First-principles data

| Compound | Symmetry | System | Functional | Remark | Result |
|---|---|---|---|---|---|
| the aqueous cleavage of the Si-Ge bond of SiH(GeH3)2-GeH3 (a cluster model of SiGe) by NH2O⁻ | - | 3 further explicit waters, etchant at 1 mol/L, associative path | ωB97M-V/SMD//B3LYP-D4 | this method missed its lab check; no saddle was found, so a constrained structure stands in for it | electronic energy of transition state 1 (silicon–oxygen bond formation) referenced to the infinitely separated reactants -18.4 kJ/mol; electronic energy of TS2 (Si-Ge bond cleavage) relative to the separated reactants -20.9 kJ/mol |
| amorphous oxide with a metal composition of In:Ga:Zn = 1:3:2 | - | Zn atom (bonded to 5 O; 3.44 Å from the defect) at an O vacancy holding one H (charge -1; as H on metal; the missing O was bonded to 2 Ga and 1 Zn; nearest metals Ga at 1.6 Å, Zn at 1.7 Å, Ga at 1.9 Å, Ga at 2.9 Å and Zn at 3.4 Å) | LAK on r2SCAN geometries | such values missed their lab check; a learned potential made the glass; it may ionize in a larger cell; metals trap two of the electrons, and in HSE06 such forms are almost never as stable as charge +1 | ⁶⁷Zn quadrupolar coupling constant C_Q -18.6 MHz |
| CHCHCCHCHCHCC/Rh(100) | - | - | optB88-vdW//rev-vdW-DF2 | the same calculation in rev-vdW-DF2 missed its lab check | formation energy with CH4(g) and H2(g) as reference states 6.99 eV |
| reaction TiCpCl3* → TiCl3* + (Cp)* on Si/Ti-terminated C54-TiSi2(131) (axes a < b < c) | - | - | harmonic transition-state theory on r2SCAN+rVV10//rev-vdW-DF2 | the same calculation in rev-vdW-DF2 missed its lab check on barriers; it probably has a faster way to split; DFT didn't follow the whole path | decadic logarithm of the forward rate coefficient in s⁻¹ at 200 °C 0.9; decadic logarithm of the forward rate coefficient in s⁻¹ at 300 °C 3.1; decadic logarithm of the forward rate coefficient in s⁻¹ at 400 °C 4.6; log10 kb (s⁻¹ per site, unit coverages) at 300 °C -11.5; log10 of the reactive sticking coefficient at 300 °C 0.0 |
| amorphous oxide with a metal composition of In:Ga:Zn = 5:1:6 | - | Zn atom (bonded to 5 O; to 6 O without the defect; 2.72 Å from the defect) at an O vacancy with one H 2.6 Å away (charge -1; as H on metal; the missing O was bonded to 2 In and 2 Zn; the metals nearest to the vacant site are In at 1.6 Å, In at 1.9 Å, Zn at 2.6 Å, Zn at 2.7 Å and Zn at 2.9 Å) | r²SCAN | not checked against measurements; a learned potential made the glass; it may ionize in a larger cell; metals trap two of the electrons, and in HSE06 such forms are almost never as stable as charge +1; without the cell's charged background, about 0.2 eV higher per unit of positive charge; with the core hole its sign may differ | Zn 1s BE shift (initial state only) vs. mean Zn BE of the defect-free film -0.03 eV; defect-induced initial-state shift in the Zn 1s binding energy of the same atom 0.21 eV |
| interstitial C near the interface between nitrided SiO2 and the polar faces of 4H-SiC | - | 0.6 Å into the amorphous SiO2 from interface 2, the C face, (000-1), of 4H-SiC against nitrided SiO2, bonded to 1 C + 3 Si at charge +2, bonded to 1 C + 2 Si at charge -4 | TASK | one site in one model; includes a wider rearrangement of the stack; its rebonding leaves an atom further out short of a bond; the defect moves or rebonds away from this site; the same calculation in HSE06 missed its lab check | effective Hubbard correlation energy U of the defect at charge -1 0.07 eV |
| hexagonal vanadium aluminum carbide (V2AlC) | No. 194 | vacancy-assisted Rh migration, on Al's site, paired with a vacancy of Al | r²SCAN | not checked against measurements; activation energies built on it missed their lab check | migration barrier within the (001) plane 1.01 eV; highest saddle-point energy for solute jumps, relative to the most stable solute–vacancy pair 1.01 eV |
| MoO2F2 + SiCl4 → MoO2ClF + SiCl3F (gas-phase ligand exchange) | - | - | ωB97M-V//ωB97X-D3(BJ) | - | ratio of the Eckart tunneling-corrected to the uncorrected rate constant for the highest TS at 100 °C 1; ratio of the Eckart tunneling-corrected to the uncorrected rate constant for the highest TS at 200 °C 1; ratio of the Eckart tunneling-corrected to the uncorrected rate constant for the highest TS at 300 °C 1; ratio of the Eckart tunneling-corrected to the uncorrected rate constant for the highest TS at 400 °C 1 |
| β-Si3N4(0001) (6.0 NH2/nm², 6.0 NH/nm²) | - | Cl atom (in a molecule with no bond to the surface; bonded to Cl) of intact adsorbed Cl2, coverage 0.67 per nm² | PBEsol ΔSCF on r2SCAN+rVV10 geometries | not checked against measurements; less sure, as electrons probably drifted into a level that the hole pulls down; a charge-transfer final state, so the main line may lie higher | Cl 2p3/2 binding energy shift relative to Cl bonded to Cl in gas-phase Cl2 -5.58 eV |
| gaseous TiCpF | - | name: (cyclopentadienyl)fluorotitanium | binary-encounter-Bethe (BEB) theory on G0W0 levels//ωB97X-D3(BJ) | not checked against measurements | total electron impact ionisation cross-section at 8 eV 0.157 Å²; total electron impact ionisation cross-section at 10 eV 0.619 Å²; total electron impact ionisation cross-section at 12 eV 1.49 Å²; total electron impact ionisation cross-section at 15 eV 3.11 Å²; total electron impact ionisation cross-section at 20 eV 6.50 Å²; total electron impact ionisation cross-section at 30 eV 11.5 Å² |
| bare (100)-oriented copper surface | - | surface Cu atom (bonded to 8 Cu, and to C and W of the adsorbate; 0.1 Å above the adsorbate-free surface's top heavy atom; one of 4 alike) beside reacted W(CO)6 (split into C5O5W (on Cu) and CO (on Cu)), coverage 0.99 per nm² | r2SCAN+rVV10 | other products may be lower | shortest Cu–Cu bond 2.50 angstrom; length of the longest copper–copper bond 2.56 angstrom; length of the Cu-C bond to the adsorbed species 2.27 angstrom; length of the Cu-W bond to the adsorbed species 2.72 angstrom |
| cuprite (cuprous oxide) | - | Cu-site Zn, net spin 0 μB at charge +1 and 1 μB at charge 0 | DD-r2SCAN | such values missed their lab check | emission FWHM at 0 K for hole capture in charge state 0 0.16 eV |
| N2H4* → 2 NH2* reaction on the (211) facet of Ir carrying 1.6 EtCp ligands per nm² | - | 1.82 nm² cell | harmonic transition-state theory on RPBE//rev-vdW-DF2 | any barrier to entering the layer is left out | log10 of the reactive sticking coefficient at 300 °C, neglecting site blocking by the layer 0.0 |
| HfSiO4 | I41/amd | La on Hf's site next to Ti on Hf's site, charge +1, spin 1, about C1 symmetry, nucleus: Ti with 7 O at 1.91 to 2.10 Å, part of the defect, 3.03 Å from the atom with the most spin | PBEsol on HSE06 geometries | not checked against measurements | e²qQ/h of ⁴⁷Ti -14.3 MHz |
| cubic rhodium silicide (RhSi) | No. 198 | B20 structure, in tension along [111], other stresses relaxed | RPBE | - | σ_true (tension, ε = 13.8%) 16.3 GPa; σ_true (tension, ε = 15%) 16.7 GPa; σ_true (tension, ε = 17.5%) 17.3 GPa; σ_true (tension, ε = 20%) 17.6 GPa; σ_true (tension, ε = 22.5%) 17.7 GPa; σ_true (tension, ε = 25%) 17.7 GPa |
| amorphous indium zinc oxide with an atomic In:Zn ratio of 1:2 | - | Zn atom (bonded to 4 O; 3.50 Å from the defect) at interstitial H (charge +1; as a hydroxyl; nearest metals Zn at 2.4 Å, Zn at 2.5 Å, In at 2.7 Å, In at 2.7 Å and Zn at 3.0 Å) | LAK on r2SCAN geometries | such values missed their lab check; a learned potential made the glass | ⁶⁷Zn quadrupolar coupling constant C_Q -20.3 MHz |
| monoclinic ZrO2 | P21/c | Cr on Zr's site, charge 0, spin 1, about C1 symmetry, nucleus: Zr with 7 O at 2.06 to 2.28 Å, 3.27 Å from the atom with the most spin | HSE | hardly checked against measurements for such a metal; the isotropic part is numerically unsure by about 3 MHz; the isotropic part lacks core polarization | isotropic hyperfine parameter a for zirconium-91 -5.21 MHz |
| amorphous oxide with a metal composition of In:Ga:Zn = 1:4:1 | - | O atom (bonded to 2 In, 1 Ga and 1 Zn; 3.23 Å from the defect) at interstitial H (charge -1; as a hydroxyl; nearest metals Ga at 2.2 Å, Ga at 2.7 Å, Ga at 2.7 Å, Ga at 2.8 Å and In at 3.0 Å) | LAK on r2SCAN geometries | such values missed their lab check; a learned potential made the glass; metals trap two of the electrons, and in HSE06 such forms are almost never as stable as charge +1; includes a lasting rearrangement of the glass | electric quadrupole coupling constant C_Q of the O-17 nucleus -2.79 MHz |
| cubic Y2O3 | Ia-3 | F on O's site next to interstitial H, charge -1, spin 1/2, about C1 symmetry, nucleus: Y with 6 O at 2.25 to 2.37 Å, 3.74 Å from the atom with the most spin | r2SCAN on HSE06 geometries | hardly checked against measurements for such a metal; the orbital term is left out, and may be large; the isotropic part lacks core polarization | ⁸⁹Y isotropic hyperfine coupling constant -18.5 MHz; Y-89 axial HFCC b (A∥ = a_iso + 2b) -2.89 MHz |
| cyclo[C(CH3)(NCH3)N(CH3)Si] surface species on cobalt (0001) | - | - | RPBE//rev-vdW-DF2 | the same calculation in rev-vdW-DF2 missed its lab check | formation energy with CH4(g), NH3(g), SiH4(g) and H2(g) as reference species 5.80 eV |
| initially bare monoclinic WO3 (001) surface after exchanging 5.5 O nm⁻² for 2 Cl apiece | - | reaction O(surface) + 2 HCl(g) → 2 Cl(surface) + H2O(g), 1.08 nm² cell | r2SCAN+rVV10 | not checked against measurements; a rebuilt layer, which a real surface needn't reach | mean ΔE_rxn from zero up to this coverage -0.14 eV; mean ΔE_rxn from 3.7 nm⁻² up to this coverage 1.06 eV |
| elementary step Ni(CO)4* → Ni(CO)3* + CO* on NiAl(110) (Al/Ni termination) precovered with 10.7 H per nm² | - | 0.94 nm² cell | harmonic transition-state theory on RPBE//rev-vdW-DF2 | the layer rearranges into a higher form than its reference, and a lower one may exist; the saddle has no imaginary mode on a rigid slab; may be too fast, as any rise to the separated fragments isn't counted; the reactant is unbound in this method, so this means little | decadic logarithm of the forward rate coefficient in s⁻¹ at 200 °C 5.4; decadic logarithm of the forward rate coefficient in s⁻¹ at 300 °C 6.6; decadic logarithm of the forward rate coefficient in s⁻¹ at 400 °C 7.4 |
| monoclinic IGZO (InGaZnO4) | No. 10 | Zn-site Li neighboring Zn-site Mg, Ga and Zn ordered in rows, charge 0, spin 1/2, about C1 symmetry, nucleus: Li with 4 O at 1.94 to 2.03 Å, part of the defect, 2.03 Å from the atom with the most spin | PBEsol on HSE06 geometries | - | isotropic hyperfine constant a(⁷Li) -2.01 MHz; ⁷Li dipolar hyperfine coupling T (A∥ = a_iso + 2T) 1.51 MHz; CQ(⁷Li) -0.08 MHz; site spin magnetisation (Voronoi-cell integration) -0.003 electrons |
| amorphous In-Ga-Zn oxide (In:Ga:Zn = 3:2:1) | - | In atom (bonded to 6 O; to 5 O without the defect; 3.43 Å from the defect) at interstitial H (charge -1; as H on metal; nearest metals Zn at 1.6 Å, In at 1.9 Å, In at 2.8 Å, Ga at 3.1 Å and In at 3.4 Å) | LAK on r2SCAN geometries | such values missed their lab check, which had only other elements; a learned potential made the glass; usually not the lowest form at this charge; includes a lasting rearrangement of the glass | ¹¹⁵In nuclear quadrupole coupling constant (C_Q) -151 MHz |
| β-gallium oxide | No. 12 | Ga-site Ni, octahedral Ga site, charge +1, no free-carrier scattering, 1e20 defects/cm³ | HSE06 (partly with r2SCAN force constants) + T-matrix and Boltzmann transport | the same calculation in r2SCAN missed its lab check on dopants that give free carriers; the change in the bonds probably reaches beyond the atoms calculated; the longest shear waves are probably too slow | mean rate of pure mass-difference scattering of phonons by defects at 1 THz 0.0020 ns⁻¹ |
| amorphous gallium zinc oxide with an atomic Ga:Zn ratio of 1:5 | - | Ga atom (with a share of the trapped electrons; neighbours O at 1.88, 1.89 and 1.97 Å; nearest metal Zn at 2.38 Å; 4.63 Å from the defect) at an O vacancy holding one H (charge -1; as H on metal; the missing O was bonded to 1 Ga and 3 Zn; nearest metals Ga at 1.7 Å, Zn at 1.8 Å, Zn at 2.3 Å, Zn at 2.6 Å and Zn at 3.1 Å) | r²SCAN | a learned potential made the glass; it may ionize in a larger cell; metals trap two of the electrons, and in HSE06 such forms are almost never as stable as charge +1 | additional s electron count in the atom's sphere compared with its defect-free value 0.14 |
| gaseous V(NtBu)I3 | - | name: (tert-butylimido)triiodovanadium | G0W0@ωB97X-D3(BJ)//ωB97X-D3(BJ) | not checked against measurements | binding energy of occupied level 1 counted down from the HOMO, degenerate levels counted once 9.1 eV; binding energy of occupied level 2 counted down from the HOMO, degenerate levels counted once 9.1 eV; binding energy of occupied level 3 counted down from the HOMO, degenerate levels counted once 10.2 eV; binding energy of occupied level 4 counted down from the HOMO, degenerate levels counted once 10.3 eV; binding energy of occupied level 5 counted down from the HOMO, degenerate levels counted once 10.7 eV; binding energy of occupied level 6 counted down from the HOMO, degenerate levels counted once 11.4 eV |
| 3C-SiC | F-43m | Au on Si's site, 3C polytype, charge 0, spin 3/2, about Td symmetry, nucleus: Si with 4 C at 1.85 to 1.89 Å, 3.12 Å from the atom with the most spin, mean of 12 alike | DD-PBE0 on HSE06 geometries | - | site spin magnetisation (Voronoi-cell integration) 0.018 electrons |
| chromium interstitial in hydrogenated silicon nitride glass (SiN:H), 20 at.% hydrogen | - | charge +3, mean over cells' lowest sites | r²SCAN | the glass is a bond-switching model; the guest binds to a flaw of the glass in some cells | electrons lost by Cr according to Bader charge analysis 1.59 e; total magnetization 3 Bohr magnetons |
| MoO2(acac)2 adsorbed on Mo(110) precovered with 5.7 CH3 per nm² | - | 1.75 nm² cell, acac: acetylacetonate | RPBE//rev-vdW-DF2 | the same calculation in rev-vdW-DF2 missed its lab check on clean surfaces | adsorption energy (negative values indicate binding) -0.15 eV |
| interstitial H near the interface of amorphous Al2O3 on amorphous Si3N4 | - | 4.0 Å into the amorphous Si3N4 from interface 2, bonded to 1 N at charge +1, bonded to 1 N at charge -1, Fermi level at the VBM of amorphous Si3N4, against H2 molecules | HSE | one site in one model; not checked against measurements | formation energy for a defect charge of +1 -3.15 eV |
| H interstitial in an amorphous In-Ge mixed oxide (In:Ge = 5:1 by moles of metal) | - | mean over sites | HSE | a learned potential made the glass; not checked against measurements; only 5 of 18 sites gave a value; in r2SCAN it would probably ionise first at some sites | easiest single-hop barrier for conversion of metal-bound hydrogen to hydroxyl, charge state -1 0.63 eV |